[DFT-r2SCAN] BaYCuSe3 (Cmcm), Se 3d core level, reference: 2H-NbSe2, in space group 194: binding energy from the valence band top = 53.55 eV, binding energy shift = 0.45 eV, initial state part of the shift = -0.35 eV, screening part of the shift = 0.80 eV
[DFT-r2SCAN] Ba3NpF10 (Cmcm): sizes of spin moments (with spin-orbit coupling, Np) = 2.45 μB, net spin moment (with spin-orbit coupling) = 2.87 μB per formula unit
[r2SCAN + spin-orbit coupling] LiRh2Si2 (P4/mbm) (remark: The undoped crystal's own electrons and holes change the coefficient by 10 μV/K or more up to 10²¹ per cm³ at 300 K, up to 10²¹ at 600 K and up to 10²¹ at 900 K, and the second set's often at heavier doping and lower temperature too. Those values hang on the overlap, and on giving electrons and holes the same relaxation time. HSE06 gives these bands no gap): undoped Seebeck coefficient with scattering by density of states (300 K) = -1 μV/K, undoped Seebeck coefficient with scattering by density of states (600 K) = 3 μV/K, undoped Seebeck coefficient with scattering by density of states (900 K) = 6 μV/K
[DFT-r2SCAN] Zn2GeSiN4 (P21), at 600 K: median free path (heat carriers) = 210 nm, median speed (heat carriers) = 4.1 km/s, median lifetime (heat carriers) = 40 ps
[r2SCAN + spin-orbit coupling] HfZr2Ni3PdAs4 (Pm) (remark: The undoped crystal's own electrons and holes change the coefficient by 10 μV/K or more up to 10²¹ per cm³ at 300 K, up to 10²¹ at 600 K and up to 10²¹ at 900 K, and the second set's often at heavier doping and lower temperature too. Those values, of which some even have their sign reversed, hang on the overlap, and on giving electrons and holes the same relaxation time. r2SCAN can close a real gap. HSE06 gives these bands no gap): undoped Seebeck coefficient with scattering by density of states (300 K) = 2 μV/K, undoped Seebeck coefficient with scattering by density of states (600 K) = 14 μV/K, undoped Seebeck coefficient with scattering by density of states (900 K) = 17 μV/K
[DFT-HSE06] NaBiO2 (C2/c): electronic permittivity = 4.52, refractive index = 2.13, birefringence = 0.227, reflectance below the gap = 0.130, electronic polarisability = 7.99 Å³ per formula unit
[DFT-r2SCAN] CuInZrSe3 (Cmcm): strongest infrared line = 103 cm-1, strongest infrared line's intensity = 1026 km/mol, total infrared intensity = 2874 km/mol, highest polar longitudinal frequency = 244 cm-1
[r2SCAN + spin-orbit coupling] Na2PtO2 (Immm), free holes: Seebeck coefficient at 900 K (doping 1e+18 per cm³) = 876 μV/K, Seebeck coefficient at 900 K (doping 1e+19 per cm³) = 677 μV/K, Seebeck coefficient at 900 K (doping 1e+20 per cm³) = 479 μV/K, Seebeck coefficient at 900 K (doping 1e+21 per cm³) = 280 μV/K